Within r2SCAN+rVV10, the (104) surface plane of LaAg<sub>2</sub>Sb<sub>2</sub> (No. 129) (remark: perhaps lowered by a distortion) is found to have a surface formation energy of 0.60 J m⁻².
The (010) surface plane of KCuZrTe<sub>3</sub> (No. 63) was studied in r²SCAN, where its surface formation energy equals 0.24 J m⁻².
Within r²SCAN, the (01-18) surface of HgZnSeS (R3m) is found to have a surface formation energy of 0.34 J m⁻².
The (211) surface plane of KGaTe<sub>2</sub> (No. 122) was studied in r2SCAN+rVV10, where its surface formation energy equals 0.37 J m⁻².
The (100) surface of CsUNbO6 (P21/c) was studied in r²SCAN, where its surface formation energy equals 0.24 J m⁻².
The (11-20) surface plane of Fe<sub>4</sub>Co<sub>8</sub>GaSi<sub>3</sub> (No. 166) was studied in r²SCAN, where its surface formation energy equals 2.36 J m⁻².
The (320) surface plane of ordered Mg<sub>0.5</sub>Zn<sub>0.5</sub>S (No. 33) was studied in r²SCAN, where its surface formation energy equals 0.56 J m⁻².
Within r²SCAN, the (012) surface of LaSbO4 (P21/c) is found to have a surface formation energy of 1.06 J m⁻².
Within r²SCAN, the (100) surface plane of ScRu<sub>2</sub>Al (No. 123) is found to have a surface formation energy of 2.25 J m⁻².
The (021) surface of ScCrO3 (Pnma) was studied in r²SCAN, where its surface formation energy equals 1.90 J m⁻².
The (11-21) surface of Ta2V3Ge (P63/mmc) was studied in r²SCAN, where its surface formation energy equals 2.57 J m⁻².
Within r²SCAN, the (111) surface of Ru2FeSn (Fm-3m) is found to have a surface formation energy of 2.34 J m⁻².